crystal; case; functional; remark; integral adsorption energy per adsorbate at 0.8 nm⁻² (negative if bound) [eV]; integral adsorption energy per adsorbate at 1.7 nm⁻² (negative if bound) [eV]; integral adsorption energy per adsorbate at 3.4 nm⁻² (negative if bound) [eV]
Ir(100) with a 1,5-cyclooctadiene adlayer; 1.19 nm² cell, cod: 1,5-cyclooctadiene; optB88-vdW//rev-vdW-DF2; not checked against measurements; -2.72; -2.70; -2.19